DFT results

When rhombohedral RhNaS2 [R3m] is calculated with r2SCAN+rVV10, the hole mass (harmonic mean over directions) is 1.432 m_e. We ran DFT-r2SCAN on rhombohedral Mg4HgSe2Te3 [R3m] (+1.6% uniaxial strain along [11-20], other dimensions held) and found that its mean distance to the nearest neighbour is 2.707 Å, its shortest distance from Hg to its first shell of neighbours is 2.693 Å and its longest distance from Hg to its first shell of neighbours is 2.808 Å. We ran AM05 on rhombohedral In2LaKCl6 [R3] and found that its formation energy is -1.71 eV per atom. We ran MEAM (force field) on Cr2Co3 [I4/mmm] (at 20 GPa) and found that its volume is 10.3 Å³ per atom. We ran SG4 on trigonal HfFr2H6 [P-3m1] (remark: doubtful) and found that its mean electron effective mass is 0.87 electron masses. We ran DFT-PBEsol on orthorhombic NiPtRhMn [Pmmm] and found that its net magnetic moment is 0.96 μB per atom. When monoclinic ordered TiSi1.25Ge0.75 [Cm] is calculated with DFT-PBEsol, the theoretical band gap is 0.00 eV. When orthorhombic CaB2O4 (calcium metaborate) [Cccm] is calculated with DFT-PBEsol, the mean electron effective mass is 1.14 electron masses. When TiTaNbMo6 [P312] (-0.75% biaxial strain in the (0001) plane) is calculated with DFT-r2SCAN, the volume is 16.1 Å³ per atom. When orthorhombic VSc2AsO8 [Amm2] (+2.25% biaxial strain in the (001) plane) is calculated with DFT-r2SCAN, the median energy of the optical transitions is 7.557 eV and the mean in-plane stress, positive in tension is 4.115 GPa. When trigonal BiZn2Rh3 [P-3m1] is calculated with WC, the density of states within about 0.2 eV of the Fermi level is 0.508 states/eV per atom. We ran GW (G0W0@HSE06) on monoclinic CuLiRbAs [P21/m] (+3% biaxial strain in the (001) plane, other dimensions held) and found that its theoretical band gap is 1.39 eV.